Computed values

With HSE06+D3, of the electrons alone, at long wavelengths, we obtain for AlOCl (Pmmn) a refractive index of 1.711 and a birefringence of 0.125.